Computed values

Task: estimate the optB88-vdW//rev-vdW-DF2 result for the reaction Ti(CH3)Cl3(g) + 5/2 [AlCl3]2(g) + 15/2 H2(g) → Al3Ti(s) + Al(CH3)Cl2(g) + AlCl(g) + 15 HCl(g) (remark: this method missed its lab check, putting depositions too far uphill).
Answer: reaction energy without zero-point or thermal corrections 19.64 eV, free energy change of the reaction at 200 °C, 1 bar of each gas 15.24 eV, free energy change of the reaction at 300 °C, 1 bar of each gas 14.34 eV and free energy change of the reaction at 400 °C, 1 bar of each gas 13.46 eV

Task: estimate the rev-vdW-DF2 result for the reaction Ru(acac)2(CO)2(g) + 2 H2(g) → Ru(s) + 9/2 C2H4(g) + 3 CO2(g) (acac: acetylacetonate) (remark: this method missed its lab check, putting depositions too far uphill).
Answer: reaction energy without zero-point or thermal corrections 2.13 eV, free energy change of the reaction at 200 °C, 1 bar of each gas -1.35 eV, free energy change of the reaction at 300 °C, 1 bar of each gas -2.06 eV and free energy change of the reaction at 400 °C, 1 bar of each gas -2.76 eV

Q: What does rev-vdW-DF2 give for MoSi2 deposition via MoO2Cl2(g) + 2 Si2Cl6(g) + 5 H2(g) → MoSi2(s) + 2 SiCl3OH(g) + 8 HCl(g) (remark: this method missed its lab check, putting depositions too far uphill)?
A: The reaction energy without zero-point or thermal corrections is 1.62 eV, the free energy change of the reaction at 200 °C, 1 bar of each gas is 0.25 eV, the free energy change of the reaction at 300 °C, 1 bar of each gas is -0.07 eV and the free energy change of the reaction at 400 °C, 1 bar of each gas is -0.39 eV.

Q: What does RPBE//rev-vdW-DF2 give for the reaction Co(acac)2(g) + 2 Al(CH3)2Cl(g) → CoAl(s) + 1/2 AlCl3(g) + 1/2 AlCl(g) + 7/2 C2H4(g) + 4 CO(g) + 3 CH4(g) (acac: acetylacetonate) (remark: this method missed its lab check, putting depositions too far uphill)?
A: The reaction energy without zero-point or thermal corrections is 3.42 eV, the free energy change of the reaction at 200 °C, 1 bar of each gas is -2.79 eV, the free energy change of the reaction at 300 °C, 1 bar of each gas is -3.96 eV and the free energy change of the reaction at 400 °C, 1 bar of each gas is -5.11 eV.

Task: estimate the RPBE//rev-vdW-DF2 result for the reaction Ni(iPr-dad)2(g) + 2 SiH4(g) → NiSi2(s) + 4 CH3C(CH2)NH2(g) + 2 C2H4(g) + 2 H2(g) (iPr-dad: 1,4-diisopropyl-1,4-diazabutadiene) (remark: this method missed its lab check, putting depositions too far uphill).
Answer: reaction energy without zero-point or thermal corrections -1.02 eV, free energy change of the reaction at 200 °C, 1 bar of each gas -5.13 eV, free energy change of the reaction at 300 °C, 1 bar of each gas -5.98 eV and free energy change of the reaction at 400 °C, 1 bar of each gas -6.82 eV

Task: estimate the r²SCAN+rVV10//rev-vdW-DF2 result for the reaction MoCl5(g) + 5/2 SiH4(g) → Mo(s) + 5/2 SiCl2(g) + 5 H2(g) (remark: this method missed its lab check, putting depositions too far uphill).
Answer: reaction energy without zero-point or thermal corrections 0.99 eV, free energy change of the reaction at 200 °C, 1 bar of each gas -1.71 eV, free energy change of the reaction at 300 °C, 1 bar of each gas -2.22 eV and free energy change of the reaction at 400 °C, 1 bar of each gas -2.74 eV

Q: What does r²SCAN+rVV10//rev-vdW-DF2 give for the reaction IrH(PF3)4(g) + 5/2 [AlCl3]2(g) + 13 H2(g) → IrAl(s) + 4 AlF3(g) + 15 HCl(g) + 4 PH3(g) (remark: this method missed its lab check, putting depositions too far uphill)?
A: The reaction energy without zero-point or thermal corrections is 10.63 eV, the free energy change of the reaction at 200 °C, 1 bar of each gas is 4.77 eV, the free energy change of the reaction at 300 °C, 1 bar of each gas is 3.57 eV and the free energy change of the reaction at 400 °C, 1 bar of each gas is 2.41 eV.

Task: estimate the optB88-vdW//rev-vdW-DF2 result for the deposition reaction RhH(CO)4 + 2 O2 → Rh + 4 CO2 + 1/2 H2 (solid Rh, all other species gaseous) (remark: this method missed its lab check, putting depositions too far uphill).
Answer: reaction energy without zero-point or thermal corrections -10.42 eV, free energy change of the reaction at 200 °C, 1 bar of each gas -10.76 eV, free energy change of the reaction at 300 °C, 1 bar of each gas -10.85 eV and free energy change of the reaction at 400 °C, 1 bar of each gas -10.94 eV

Q: What does rev-vdW-DF2 give for the reaction Co(Me-amd)2(g) + 6 SiH2Cl2(g) → CoSi2(s) + 2 CH3NC(CH3)NCH2(g) + 4 SiHCl3(g) + 5 H2(g) (Me-amd: N,N'-dimethylacetamidinate) (remark: this method missed its lab check, putting depositions too far uphill)?
A: The reaction energy without zero-point or thermal corrections is -0.29 eV, the free energy change of the reaction at 200 °C, 1 bar of each gas is -2.66 eV, the free energy change of the reaction at 300 °C, 1 bar of each gas is -3.05 eV and the free energy change of the reaction at 400 °C, 1 bar of each gas is -3.46 eV.

Task: estimate the rev-vdW-DF2 result for the reaction Nb(N(CH3)2)5(g) + 2 SiH4(g) → NbSi2(s) + 5 CH3NCH2(g) + 13/2 H2(g) (remark: this method missed its lab check, putting depositions too far uphill).
Answer: reaction energy without zero-point or thermal corrections 4.53 eV, free energy change of the reaction at 200 °C, 1 bar of each gas -2.09 eV, free energy change of the reaction at 300 °C, 1 bar of each gas -3.27 eV and free energy change of the reaction at 400 °C, 1 bar of each gas -4.46 eV

Q: What does r²SCAN+rVV10//rev-vdW-DF2 give for the reaction Ir(C2H4)2Cp(g) + 37/2 O3(g) → Ir(s) + C2H4(g) + 7 CO2(g) + 37/2 O2(g) + 9/2 H2O(g) (remark: this method missed its lab check, putting depositions too far uphill)?
A: The reaction energy without zero-point or thermal corrections is -72.39 eV, the free energy change of the reaction at 200 °C, 1 bar of each gas is -80.04 eV, the free energy change of the reaction at 300 °C, 1 bar of each gas is -81.70 eV and the free energy change of the reaction at 400 °C, 1 bar of each gas is -83.32 eV.

Q: What does r²SCAN+rVV10//rev-vdW-DF2 give for the reaction 9 Cu(P(CH3)3)Cp(g) + 13 [Al(CH3)2Cl]2(g) → Cu9Al4(s) + 9 AlCp(g) + 13 Al(CH3)Cl2(g) + 9 P(CH3)3(g) + 39 CH3(g) (remark: this method missed its lab check, putting depositions too far uphill)?
A: The reaction energy without zero-point or thermal corrections is 87.22 eV, the free energy change of the reaction at 200 °C, 1 bar of each gas is 49.09 eV, the free energy change of the reaction at 300 °C, 1 bar of each gas is 42.20 eV and the free energy change of the reaction at 400 °C, 1 bar of each gas is 35.43 eV.

Task: estimate the optB88-vdW//rev-vdW-DF2 result for the reaction WF6(g) + 3/2 SiH2Cl2(g) → W(s) + 3/2 SiF4(g) + 3 HCl(g) (remark: this method missed its lab check, putting depositions too far uphill).
Answer: reaction energy without zero-point or thermal corrections -2.33 eV, free energy change of the reaction at 200 °C, 1 bar of each gas -3.50 eV, free energy change of the reaction at 300 °C, 1 bar of each gas -3.73 eV and free energy change of the reaction at 400 °C, 1 bar of each gas -3.97 eV

Q: What does r²SCAN+rVV10//rev-vdW-DF2 give for the reaction IrH(PF3)4(g) + SiH3CH3(g) → IrSi(s) + 4 PF3(g) + 3/2 H2(g) + CH4(g) (remark: this method missed its lab check, putting depositions too far uphill)?
A: The reaction energy without zero-point or thermal corrections is 1.16 eV, the free energy change of the reaction at 200 °C, 1 bar of each gas is -2.16 eV, the free energy change of the reaction at 300 °C, 1 bar of each gas is -2.79 eV and the free energy change of the reaction at 400 °C, 1 bar of each gas is -3.42 eV.

Q: What does RPBE//rev-vdW-DF2 give for the reaction ScCp3(g) + 3 Al(CH3CH(CH2)CH3)3(g) → Al3Sc(s) + 3 CpH(g) + 3 CH3CH(CH3)CH3(g) + 6 CH3C(CH2)CH3(g) (remark: this method missed its lab check, putting depositions too far uphill)?
A: The reaction energy without zero-point or thermal corrections is 0.87 eV, the free energy change of the reaction at 200 °C, 1 bar of each gas is -5.53 eV, the free energy change of the reaction at 300 °C, 1 bar of each gas is -6.77 eV and the free energy change of the reaction at 400 °C, 1 bar of each gas is -7.98 eV.

Task: estimate the rev-vdW-DF2 result for the reaction 3 RhCl(PF3)2(g) + 11/6 Si3H8(g) → Rh3Si4(s) + 6 PF3(g) + 3/2 SiCl2(g) + 22/3 H2(g) (remark: this method missed its lab check, putting depositions too far uphill).
Answer: reaction energy without zero-point or thermal corrections -6.58 eV, free energy change of the reaction at 200 °C, 1 bar of each gas -12.89 eV, free energy change of the reaction at 300 °C, 1 bar of each gas -14.05 eV and free energy change of the reaction at 400 °C, 1 bar of each gas -15.20 eV